Simulation summary

Compound	System	Method	Remark	Result
bare (100) face of TiN	reaction C2H5S* + H2 → C2H6S + H* at a full inhibitor layer of diethyl sulfide (bound by Et2S → C2H5S* + C2H5*; 2.2 per nm²), surface cell area 1.78 nm², p = 10 Pa	transition-state theory on rev-vdW-DF2//r²SCAN+rVV10	r2SCAN+rVV10 missed its lab check on layers' densities and losses	Arrhenius parameter Ea for the rate constant from the adsorbed state at 250 °C 0.50 eV; log10 of the forward rate constant from the adsorbed state (s⁻¹) at 250 °C 7.2; log kb (base 10, backward reaction, s⁻¹) at 250 °C 12.7; kB T² d ln k_des/dT for the gaseous product at 250 °C 1.01 eV; log10(k_des/s⁻¹) of the gaseous product at 250 °C 7.5; log10 of the probability of reaction per gas-surface collision at 250 °C -13.1
clean tungsten (110) surface	reaction Hf(MeCp)2Me2 → C14H19Hf* + H* (by C-H scission; Hf(MeCp)2Me2 = dimethylbis(methylcyclopentadienyl)hafnium) at a full inhibitor layer of butanethiol (bound by BuSH → C4H9S* + ½ H2; 6.1 per nm²), less one molecule per cell,, surface cell area 1.48 nm², p = 10 Pa	transition-state theory on optB88-vdW//r²SCAN+rVV10	not checked against measurements; the reference layer relaxed to a lower form; with estimated vibrations	Arrhenius parameter Ea for the rate constant from the adsorbed state at 250 °C 2.08 eV; log10 of the forward rate constant from the adsorbed state (s⁻¹) at 250 °C -8.7; log10 of the probability of reaction per gas-surface collision at 250 °C -19.4
bare Cu(111)	reaction CoCp(CO)2 → Co(C5H5)(CO)* + CO* (CoCp(CO)2 = dicarbonyl(cyclopentadienyl)cobalt), 0.88 nm² cell, gas at 10 Pa	transition-state theory on r²SCAN+rVV10	this method missed its lab check on sticking probabilities; a structure isn't fully relaxed	Arrhenius parameter Ea for the rate constant from the adsorbed state at 250 °C 0.26 eV; log10 of the attempt frequency for reaction from the adsorbed state in s⁻¹ at 250 °C 13.1; log10 of the forward rate constant from the adsorbed state (s⁻¹) at 250 °C 10.6; log kb (base 10, backward reaction, s⁻¹) at 250 °C 8.1; base-10 logarithm of the per-site forward rate in s⁻¹ at 250 °C, assuming no reverse reaction 4.2
F-terminated amorphous HfO2 (6.7 F nm⁻²)	reaction HfCl4 → HfCl3* + Cl*, surface cell area 1.19 nm², p = 10 Pa	transition-state theory on r²SCAN+rVV10	this method missed its lab check on sticking probabilities; a lower path may exist; an unconfirmed saddle; includes a rearrangement of the surface; one patch of a glass that a learned potential made; the saddle may be that of another motion; the slab has a lower form; with estimated vibrations	Arrhenius parameter Ea for the rate constant from the adsorbed state at 250 °C 0.52 eV; log10 of the attempt frequency for reaction from the adsorbed state in s⁻¹ at 250 °C 12.8; log10 of the forward rate constant from the adsorbed state (s⁻¹) at 250 °C 7.7; base-10 logarithm of the per-site forward rate in s⁻¹ at 250 °C, assuming no reverse reaction 4.1
clean cobalt (0001) surface	reaction HfCl4 → HfCl3* + Cl* at a full inhibitor layer of 3-hexyne (bound by hexyne → C6H9* + ½ H2; 3.4 per nm²), less one molecule per cell,, surface cell area 1.47 nm², p = 10 Pa	transition-state theory on r²SCAN+rVV10	not checked against measurements; from a constrained structure, not a true saddle; the top may be a constrained point on the way into the layer; with estimated vibrations	Arrhenius parameter Ea for the rate constant from the adsorbed state at 250 °C 0.03 eV; log10 of the attempt frequency for reaction from the adsorbed state in s⁻¹ at 250 °C 12.4; log10 of the forward rate constant from the adsorbed state (s⁻¹) at 250 °C 12.1; log kb (base 10, backward reaction, s⁻¹) at 250 °C 9.8
α-cristobalite SiO2(101) surface with 4.9 Si-H groups per nm²	reaction Mo(PhEt)2 → Mo(PhEt)* + PhEt (Mo(PhEt)2 = bis(ethylbenzene)molybdenum), surface cell area 1.63 nm², p = 10 Pa	transition-state theory on HSE06-D3(BJ)//r²SCAN+rVV10	r2SCAN+rVV10 missed its lab check on sticking probabilities; a lower path may exist; from a constrained structure, not a true saddle; with estimated vibrations	Arrhenius parameter Ea for the rate constant from the adsorbed state at 250 °C 2.52 eV; log10 of the forward rate constant from the adsorbed state (s⁻¹) at 250 °C -10.4; log10 of the probability of reaction per gas-surface collision at 250 °C -22.2
wurtzite ZnO(0001) surface hydroxylated with 5.6 OH/nm² at bridging sites	reaction O-H* + Ru(EtCp)2 → O-Ru(EtCp)* + EtCpH (Ru(EtCp)2 = bis(ethylcyclopentadienyl)ruthenium) at a full inhibitor layer of (dimethylamino)trimethylsilane (bound by SiMe3(NMe2) + H* → SiC3H9* + C2H7N; 2.8 per nm²), surface cell area 1.44 nm², p = 10 Pa	transition-state theory on HSE06-D3(BJ)//r²SCAN+rVV10	not checked against measurements; from a constrained structure, not a true saddle; the polar slab has an unscreened field; with estimated vibrations	Arrhenius parameter Ea for the rate constant from the adsorbed state at 250 °C 4.99 eV; log10 of the forward rate constant from the adsorbed state (s⁻¹) at 250 °C -35.1; log10 of the probability of reaction per gas-surface collision at 250 °C -49.2
bare WC(0001) with an outermost W layer	reaction Ru(tmm)(CO)3 → C7H5O3Ru* + H* (by C-H scission; Ru(tmm)(CO)3 = tricarbonyl(trimethylenemethane)ruthenium) at a full inhibitor layer of aniline (bound by aniline → C6H6N* + ½ H2; 3.4 per nm²), less one molecule per cell,, surface cell area 0.88 nm², p = 10 Pa	transition-state theory on rev-vdW-DF2//r²SCAN+rVV10	not checked against measurements; the layer has a lower form; with estimated vibrations	Arrhenius parameter Ea for the rate constant from the adsorbed state at 250 °C 0.28 eV; log10 of the forward rate constant from the adsorbed state (s⁻¹) at 250 °C 10.7; log kb (base 10, backward reaction, s⁻¹) at 250 °C 3.3; log10 of the probability of reaction per gas-surface collision at 250 °C 0.0
Si0.5Ge0.5(100), with OH on each dimer's Si and H on its Ge, on alternate sides of the row	reaction Ge-H* + RuO4 → Ge-(RuO4·H)*, 1.22 nm² cell, gas at 10 Pa	transition-state theory on rev-vdW-DF2//r²SCAN+rVV10	this method missed its lab check on sticking probabilities; a lower, reacted state exists; an electron probably moves on adsorption; its electronic state is in doubt; one random arrangement of the alloy	Arrhenius parameter Ea for the rate constant from the adsorbed state at 250 °C 0.03 eV; log10 of the forward rate constant from the adsorbed state (s⁻¹) at 250 °C 11.7
Mo(110) + (2×1)-O(3-fold hollow) at θ = 1/2	reaction [C4H9S]* + Ru(tmm)(CO)3 → [C4H9S]Ru(tmm)(CO)2* + CO (Ru(tmm)(CO)3 = tricarbonyl(trimethylenemethane)ruthenium) at a full inhibitor layer of butanethiol (bound by BuSH → C4H9S* + ½ H2; 5.0 per nm²), less one molecule per cell,, surface cell area 1.82 nm², p = 10 Pa	transition-state theory on r²SCAN+rVV10	not checked against measurements; a higher saddle may lie on the way; an unconfirmed saddle; the reference layer relaxed to a lower form; with estimated vibrations	Arrhenius parameter Ea for the rate constant from the adsorbed state at 250 °C 2.20 eV; log10 of the attempt frequency for reaction from the adsorbed state in s⁻¹ at 250 °C 12.5; log10 of the forward rate constant from the adsorbed state (s⁻¹) at 250 °C -8.7; log kb (base 10, backward reaction, s⁻¹) at 250 °C 8.2; log10 of the probability of reaction per gas-surface collision at 250 °C -22.8
amorphous WO3 with 4.1 OH per nm² (a model of tungsten's native oxide), carrying the product of O-H* + Mo(MeCp)(CO)2(NO) → O-Mo(CO)2(NO)* + MeCpH	reaction Mo(CO)2(NO)* + H2 → Mo(CO)(NO)(H2)* + CO, surface cell area 1.46 nm², p = 10 Pa	transition-state theory on rev-vdW-DF2//r²SCAN+rVV10	not checked against measurements; an approximate top, which may be no true saddle; includes a rearrangement of the surface; one patch of a glass that a learned potential made; the precursor's own reaction is doubtful	Arrhenius parameter Ea for the rate constant from the adsorbed state at 250 °C 1.49 eV; log10 of the forward rate constant from the adsorbed state (s⁻¹) at 250 °C 0.1
clean ruthenium (0001) surface	reaction CCTBA → C12H9Co2O6* + H* (by C-H scission; CCTBA = dicobalt hexacarbonyl tert-butylacetylene) at a full inhibitor layer of (dimethylamino)trimethylsilane (bound by SiMe3(NMe2) → SiC5H14N* + ½ H2; 1.9 per nm²), less one molecule per cell,, surface cell area 1.57 nm², p = 10 Pa	transition-state theory on r²SCAN+rVV10	not checked against measurements; an unconfirmed saddle; with estimated vibrations	Arrhenius parameter Ea for the rate constant from the adsorbed state at 250 °C 0.16 eV; log10 of the attempt frequency for reaction from the adsorbed state in s⁻¹ at 250 °C 13.1; log10 of the forward rate constant from the adsorbed state (s⁻¹) at 250 °C 11.5; log kb (base 10, backward reaction, s⁻¹) at 250 °C 7.0; log10 of the probability of reaction per gas-surface collision at 250 °C 0.0